compound  case  method  remark  N_s↑ − N_s↓ in the atom's PAW sphere [electrons]  p contribution to the atom's net spin in its projector augmented-wave (PAW) sphere [electrons]
InGaZnO₄ in the amorphous state  O atom (neighbours Ga at 1.95 Å (which has 4 O), In at 2.12 Å (4 O), In at 2.18 Å (5 O), In at 2.41 Å (4 O); 2.93 Å from the defect) at an O vacancy (charge +1; the missing O was bonded to 2 In and 1 Ga; nearest metals In at 2.1 Å, In at 2.2 Å, Ga at 3.0 Å, In at 3.2 Å and Ga at 3.5 Å)  HSE06 on r2SCAN geometries  a learned potential made the glass; it may ionize in a larger cell; this form is never the stable one in HSE06  0.017  0.069